DFT results

Compound & Space group & Case & Theory & Remark & Result \\
\hline
reaction Fe(CO)4(g) + e⁻ → Fe(CO)3(g) + CO⁺(g) + 2e⁻ & - & - & PBE0-D3(BJ)//ωB97X-D3(BJ) & not checked against measurements; a ground state's spin is unsure & thermochemical threshold energy at 0 K 15.42 eV \\
loss of a C atom from CH2C* to the Al/Ni-terminated NiAl(110) surface, leaving CH2* + C* & - & - & harmonic transition-state theory on optB88-vdW//rev-vdW-DF2 & the same calculation in rev-vdW-DF2 missed its lab check on barriers & log10 of the forward rate constant in s⁻¹ (200 °C) -4.3; log10 of the forward rate constant in s⁻¹ (300 °C) -1.3; log10 of the forward rate constant in s⁻¹ (400 °C) 0.8; log10 of the backward rate constant in s⁻¹ (300 °C, per site at unit coverages) 5.3 \\
indium interstitial in amorphous Al3O3N & - & averaged over the lowest-energy site in each cell & DFT-r2SCAN & not checked against measurements; a learned potential made the glass; charge or spin leaves the guest in some cells & transition level above valence band (+1/0) 3.64 eV \\
bare C54-TiSi2(001) & - & surface Ti atom (bonded to 8 Si, and to I of the adsorbate; 0.1 Å above the adsorbate-free surface's top heavy atom; one of 2 alike) beside intact adsorbed HfI4, coverage 0.64 per nm² & PBEsol ΔSCF on r2SCAN+rVV10 geometries & its lab check passed, but had no case like this; the thin slab distorts; the surface is metastable, as it has a lower form; its calibration, in a metal, may not carry over & core-level Ti 2p3/2 binding energy (from the Fermi level, calibrated to one measured line) 453.92 eV \\
OsSi & Pm-3m, cubic & antisite Si on the Os sublattice (Si_Os) & PBEsol + defect scattering theory & not checked against measurements; spin-orbit coupling would change it & residual resistivity in the dilute limit 10.0 μΩ cm per at.% \\
bare α-Al2O3(0001) & - & C atom (bonded to H and 2 C) of intact adsorbed pyrrole, coverage 0.73 per nm² & PBEsol ΔSCF on r2SCAN+rVV10 geometries & not checked against measurements & core-level C 1s binding-energy shift (relative to C bonded to H and 2 C in gaseous pyrrole) 0.08 eV \\
gas-phase reaction SnMe3(OiPr) → SnMe2(OiPr) + Me & - & - & a collision-limit estimate on CCSD(T)//PBE0-D3(BJ) & not checked against measurements & log10 of an upper bound on the high-pressure rate constant in s⁻¹ (200 °C) -13.5; log10 of an upper bound on the high-pressure rate constant in s⁻¹ (300 °C) -7.9; log10 of an upper bound on the high-pressure rate constant in s⁻¹ (400 °C) -4.0 \\
(0001) surface of β-Si3N4 covered by 6.0 NH2 and 6.0 NH per nm² & - & reaction N-H* + Zr(NEtMe)4 → N-Zr(NEtMe)3* + HNEtMe (first ligand exchange), cell cross-section 1.50 nm² parallel to the surface & ωB97M-V//r2SCAN+rVV10 & not checked against measurements & adsorption energy before reaction (negative if bound) -1.01 eV; reaction energy (from the separated reactants to the separated products) -0.67 eV; reaction energy (from the separated reactants to the separated products, at the best site found) -0.83 eV; reaction energy (from the separated reactants to the adsorbed products, before desorption) -0.68 eV \\